Calculated properties

We ran r²SCAN on MnCoRhSi in F-43m and found that its saturation magnetisation μ_0M_s is 1.20 T and its P(EF) is 96 %. We ran r²SCAN on CrPd₁₂Te₃ in P4/mmm, #123 and found that its magnetic moment per atom is 0.00 μB per atom. When V2Pd3Pt4 in C2/m is calculated with r²SCAN, the calculated E_gap with SO coupling is 0.00 eV. We ran r²SCAN on BaPd₂Ge₃ in Cmcm, #63 and found that its minimum Ge–Ge interatomic distance is 2.47 angstrom, its minimum palladium–germanium bond distance d_min is 2.47 angstrom and its minimum barium–germanium bond distance d_min is 3.40 angstrom. We ran r²SCAN on Zn₇V₃O₁₂(SO₄)(OH)₃ in P6₃mc, #186 and found that its EFG tensor eigenvalue Vzz for V is -3.80 ×10²¹ V/m², its (Vxx − Vyy)/Vzz at the V site is 0.60, its magnitude of CQ(V) is 4.78 MHz, its highest zero-field quadrupole resonance frequency of the V nuclei is 0.984 MHz, its EFG tensor eigenvalue Vzz for H is 4.09 ×10²¹ V/m² and its (Vxx − Vyy)/Vzz at the H site is 0.00. When La₂IrGa₇ in P-4m2, #115 is calculated with r²SCAN, the unscreened free-carrier plasma energy ħω_p is 3.26 eV, the lowest principal unscreened plasma frequency is 2.25 eV, the ħω of the lowest plasmon is 13.87 eV, the Q_LSP (−ε′/ε″) at 633 nm is 0.14, the opaque-surface solar absorptance α_sol is 39 % and the luminous transmittance T_lum for a 10 nm thin film is 16 %. When BeCrSnF₆ in P1, #1 is calculated with r²SCAN+U+rVV10, the volume is 13.6 Å³/atom. When Rb₄U₃NpO₁₂ in Im-3m, #229 is calculated with r²SCAN+U, the minimum neptunium–oxygen bond distance d_min is 2.16 angstrom, the minimum uranium–oxygen bond distance d_min is 2.17 angstrom and the minimum rubidium–oxygen bond distance d_min is 3.06 angstrom. We ran r²SCAN+rVV10 shifted to the HSE06 gap on C7H6ClNO2 in P-1 and found that its photon energy at which the direct absorption coefficient reaches 1 μm⁻¹ is 4.62 eV, its calculated absorption onset relative to the band gap is 0.00 eV, its photon energy at which the direct absorption coefficient reaches 10 μm⁻¹ is 4.63 eV, its α_direct at λ = 589 nm is 0.00 per μm and its ideal solar cell efficiency for a 0.5 μm thick absorber with direct absorption only is 0.0 %. We ran r²SCAN on Mg₂AgIn in P4/mmm, #123 and found that its minimum magnesium–silver bond distance d_min is 3.00 angstrom and its minimum magnesium–indium bond distance d_min is 3.00 angstrom. When Mg₄IrIn in C2/c, #15 is calculated with r²SCAN, the Ir 5d projected DOS at the Fermi level (states/eV per Ir atom) is 0.46, the In 5s projected DOS at the Fermi level (states/eV per In atom) is 0.048 and the In 5p projected DOS at the Fermi level (states/eV per In atom) is 0.60. When Y₂NiRh₄P₃ in P-4m2, #115 is calculated with r²SCAN, the minimum rhodium–phosphorus bond distance d_min is 2.26 angstrom, the minimum nickel–rhodium bond distance d_min is 2.37 angstrom and the minimum yttrium–rhodium bond distance d_min is 3.06 angstrom. When CmCO in C2/m is calculated with r²SCAN, the Bader partial charge averaged over Cm sites is 2.06 e, the average net Bader charge per C atom is -0.72 e and the average net Bader charge per O atom is -1.34 e. We ran r²SCAN+rVV10 on RbNp₂S₄ in P2/m, #10 and found that its ΔHf is -1.89 eV atom⁻¹. We ran r²SCAN on Hf₆CuIn₂ in P-62m, #189 and found that its magnitude of CQ(In) is 321 MHz and its highest zero-field quadrupole resonance frequency of the In nuclei is 53.5 MHz. We ran r²SCAN on Mg2SnGeN4 in Pmn21 and found that its ΔE(VB1–VB2) is 0.02 eV.